Computed values

When Ag1 Au3 [P6̄m2] is calculated with DFT-LDA, the density of states within about 0.2 eV of the Fermi level is 0.294 states/eV per atom and the mean Fermi velocity is 12.68 10⁵ m/s.

When a neutral S vacancy (site 3 of 4) in Mg2Zn3S4Se [Cm] (30-atom cell, from the pure elements) is calculated with GGA-PBEsol (remark: doubtful: it relaxed to a cell whose proportions differ from the given one's by over 8%), the defect formation energy is 3.78 eV.

When a neutral Bi-on-Nb antisite in Bi3NbO7 [C2221] (44-atom cell, from the pure elements) is calculated with GGA-PBEsol, the defect formation energy is 6.88 eV.

We ran GGA-PBEsol on Cu10 Sn3 [P6₃/m] and found that its density of states within about 0.4 eV of the Fermi level is 0.228 states/eV per atom.

When a (100) slab of Ti1 V3 [P4/nmm] (8.9 Å film) is calculated with BEEF-vdW, the density of states within about 0.2 eV of the Fermi level is 1.336 states/eV per atom.

We ran GAM on Hf1 Mg1 Zn2 [Fm3̄m] and found that its density of states within about 0.4 eV of the Fermi level is 0.362 states/eV per atom.

When a (010) slab of Cr2 Mn1 O8 Ta1 [Cmmm] (9.6 Å film) is calculated with r²SCAN (remark: not the ground state), the work function is 6.53 eV.

We ran DFT-LDA on P substituting for O (P_{O}) (site 3 of 4) in Ca1 O7 Ti2 Zr1 [C2] (1 in 21) and found that its theoretical gap between filled and empty levels is 0.521 eV.

When the (11-20) surface of PtPd2Ni4 [R3m] (6.6 Å film) is calculated with GGA-PBEsol, the surface energy is 2.20 J/m².

When a (112̄0) slab of Ag2 Cl6 Mn1 Pb1 [R3̄] (13.3 Å film) is calculated with BEEF-vdW, the electron affinity is 4.29 eV.

When V substituting for Ag in chalcopyrite AgInS2 [I-42d] (25% V) is calculated with DSH (remark: doubtful: the moment doesn't fit the electron count, so bands are partly filled on this k-mesh), the theoretical widest gap near the Fermi level is 0.643 eV, the theoretical gap between filled and empty levels is 0.000 eV, the net spin moment of the cell is 3 μB and the largest spin moment on one atom is 2.635 μB. Measurements on undoped AgInS2 (chalcopyrite, I-42d) find a band gap of 1.87 eV (300 K).

When Au1 V6 [R3̄] is calculated with GGA-PBEsol, the theoretical band gap is 0.00 eV.

We ran SevenNet-l3i5 (machine-learned potential) on ScPtAl [Pnma] and found that its lowest optical phonon at the zone centre (negative if imaginary) is 41.34 cm⁻¹.

When a (010) slab of Cu2 Hg1 S3 Se1 Si1 [Cm] (3.9 Å film) is calculated with r²SCAN, the ionization potential is 5.90 eV.

We ran BEEF-vdW on W substituting for V (next to 4 Pt and 10 V) in V7Pt [I4/mmm] (1 in 28) (remark: doubtful: it includes the strain energy of another functional's geometry) and found that its substitution energy is 0.18 eV.

When molybdenum triboride (MoB₃) [R3̄m] is calculated with DFT-LDA, the density of states within about 0.4 eV of the Fermi level is 0.117 states/eV per atom.